First-principles data

Calculations on monoclinic Al8Cr2Mo (space group C2/m, No. 12) with r2SCAN yield a theoretical density of 4.27 g/cm^3, an energy relative to competing phases of 50 meV per atom, an atomization energy per atom of 3.97 eV atom⁻¹ and a N(EF) of 0.36 per eV per atom. With r2SCAN, we obtain for orthorhombic Ge3Si (space group Pmma, No. 51) a theoretical density of 4.62 g/cm^3, an energy relative to competing phases of 7 meV per atom and an atomization energy per atom of 4.07 eV atom⁻¹. With r2SCAN, we obtain for orthorhombic CrGe3 (space group Pmma, No. 51) a theoretical density of 5.48 g/cm^3, an energy relative to competing phases of 77 meV per atom, an atomization energy per atom of 3.71 eV atom⁻¹ and a N(EF) of 0.24 per eV per atom. Calculations on Co4Ge (space group I4/m) with r2SCAN yield a theoretical density of 8.99 g/cm^3, an atomization energy per atom of 4.52 eV atom⁻¹ and a N(EF) of 0.772 per eV per atom. Calculations on monoclinic TiCrO4 (space group Cc, No. 9) with r2SCAN+U yield a theoretical density of 4.54 g/cm^3 and a N(EF) of 0.087 per eV per atom. Calculations on hexagonal NdCN2F (space group P-6m2, No. 187) with r2SCANh yield a theoretical density of 4.61 g/cm^3. With r2SCAN, we obtain for TmSc3O6 (space group Pcca) a theoretical density of 5.35 g/cm^3 and an energy relative to competing phases of 13 meV per atom. Calculations on CuFeGaGeO6 (space group Cm) with r2SCAN+U+rVV10 yield a theoretical density of 5.52 g/cm^3 and an energy relative to competing phases of 104 meV per atom. With r2SCAN, we obtain for rhombohedral PtRh4Mn5 (space group R-3m, No. 166) a theoretical density of 10.30 g/cm^3, an energy relative to competing phases of 0 meV per atom, an atomization energy per atom of 4.86 eV atom⁻¹ and a N(EF) of 0.52 per eV per atom. Calculations on orthorhombic MoYSbO7 (space group P2_12_12_1, No. 19) with r2SCAN+rVV10 yield a theoretical density of 5.32 g/cm^3, an energy relative to competing phases of 109 meV per atom and an atomization energy per atom of 5.66 eV atom⁻¹. With r2SCAN, we obtain for orthorhombic Ru3CrSi3 (space group Pnma, No. 62) a theoretical density of 8.27 g/cm^3, an energy relative to competing phases of 23 meV per atom, an atomization energy per atom of 5.74 eV atom⁻¹ and a N(EF) of 0.26 per eV per atom. Calculations on hexagonal Ni8Ba7KO24 (space group P-6m2, No. 187) with r2SCAN yield a theoretical density of 5.82 g/cm^3, an energy relative to competing phases of 20 meV per atom, an atomization energy per atom of 4.85 eV atom⁻¹ and a N(EF) of 0.33 per eV per atom. With r2SCAN, we obtain for tetragonal Ga2CoMn2 (space group I4/mmm, No. 139) a theoretical density of 7.71 g/cm^3, an energy relative to competing phases of 98 meV per atom, an atomization energy per atom of 3.52 eV atom⁻¹ and a N(EF) of 0.28 per eV per atom. Calculations on triclinic NbNiYO5 (space group P-1, No. 2) with r2SCAN+U yield a theoretical density of 5.60 g/cm^3 and an energy relative to competing phases of 84 meV per atom. Calculations on tetragonal Mg4Sr (space group P4/nmm, No. 129) (ISPIN = 1) with r2SCAN yield a theoretical density of 2.11 g/cm^3, an atomization energy per atom of 1.75 eV atom⁻¹ and a N(EF) of 0.359 per eV per atom. With r2SCAN, we obtain for cubic ZnCr (space group Fd-3m, No. 227) a theoretical density of 6.83 g/cm^3, an atomization energy per atom of 2.38 eV atom⁻¹ and a N(EF) of 0.518 per eV per atom. Calculations on orthorhombic NbZrSi2 (space group Pmc2_1, No. 26) with r2SCAN yield a theoretical density of 6.07 g/cm^3, an energy relative to competing phases of 97 meV per atom, an atomization energy per atom of 6.13 eV atom⁻¹ and a N(EF) of 0.45 per eV per atom. With r2SCAN+U+rVV10, we obtain for monoclinic FeGeF7 (space group P2/m, No. 10) a theoretical density of 4.16 g/cm^3 and an energy relative to competing phases of 3 meV per atom. Calculations on monoclinic IrBi2Se5 (space group P2_1/m, No. 11) with r2SCAN+rVV10 yield a theoretical density of 8.16 g/cm^3, an energy relative to competing phases of 37 meV per atom and an atomization energy per atom of 3.67 eV atom⁻¹. With r2SCAN+rVV10, we obtain for 2H-WS2 (space group P63/mmc) a theoretical density of 7.58 g/cm^3, an energy relative to competing phases of -916 meV per atom and an atomization energy per atom of 5.77 eV atom⁻¹. In the lab, WS2 (P63/mmc) shows a density of 7.6 g/cm³ and a cohesive energy of 5.71 eV per atom (heats of formation). With r2SCAN, we obtain for monoclinic ZrSrBaO4 (space group C2/m, No. 12) a theoretical density of 5.61 g/cm^3. Calculations on ZrVGe2 (space group P-3m1) with r2SCAN yield a theoretical density of 6.36 g/cm^3, an energy relative to competing phases of 321 meV per atom, an atomization energy per atom of 4.87 eV atom⁻¹ and a N(EF) of 0.45 per eV per atom. Calculations on CoPt2IrTe6 (space group Pmn21) with r2SCAN+rVV10 yield a theoretical density of 10.26 g/cm^3, an energy relative to competing phases of 84 meV per atom, an atomization energy per atom of 4.28 eV atom⁻¹ and a N(EF) of 0.32 per eV per atom. With r2SCAN, we obtain for triclinic VHfCuO5 (space group P-1, No. 2) a theoretical density of 5.63 g/cm^3, an energy relative to competing phases of 28 meV per atom and an atomization energy per atom of 6.25 eV atom⁻¹.